Simulation summary

r2SCAN run on ZrN (zirconium nitride) [P63/mmc] finished: mass per unit volume = 7.23 g/cm^3, cohesive energy per atom = 7.19 eV/atom, total DOS at the Fermi energy = 0.101 per eV per atom; vs lab value: ZrN (Fm-3m): cohesive energy 335 kcal/mol, or 7.26 eV per atom; ZrN (phase not stated): density 7.09 g/cm³ (cubic)
r2SCAN run on Au6 N3 Ti4 [R-3m] finished: mass per unit volume = 13.08 g/cm^3, energy relative to competing phases = 23 meV/atom, cohesive energy per atom = 5.12 eV/atom, total DOS at the Fermi energy = 0.40 per eV per atom
r2SCAN run on HfTa2B2C2 [P-6m2] finished: mass per unit volume = 13.13 g/cm^3, energy relative to competing phases = 32 meV/atom, cohesive energy per atom = 7.95 eV/atom, total DOS at the Fermi energy = 0.33 per eV per atom
r2SCAN run on NaHfW3Si8N16 [P-6m2] finished: mass per unit volume = 5.98 g/cm^3, energy relative to competing phases = 69 meV/atom, cohesive energy per atom = 6.13 eV/atom, total DOS at the Fermi energy = 0.17 per eV per atom
r2SCAN run on Na4LiCu5O6F2 [P21/m] finished: mass per unit volume = 4.27 g/cm^3, energy relative to competing phases = 45 meV/atom, cohesive energy per atom = 3.91 eV/atom, total DOS at the Fermi energy = 0.14 per eV per atom
r²SCAN+rVV10 run on Na1 O3 Te1 [P21/c] finished: mass per unit volume = 5.43 g/cm^3, energy relative to competing phases = 79 meV/atom, cohesive energy per atom = 3.83 eV/atom
r2SCAN run on Sc3HfHgB7 [P-3m1] finished: mass per unit volume = 7.13 g/cm^3, energy relative to competing phases = 21 meV/atom, cohesive energy per atom = 6.05 eV/atom, total DOS at the Fermi energy = 0.30 per eV per atom
PBEsol run on Hf5 N10 Sr2 Th3 [C2/m] finished: mass per unit volume = 11.47 g/cm^3, energy relative to competing phases = 30 meV/atom, total DOS at the Fermi energy = 0.25 per eV per atom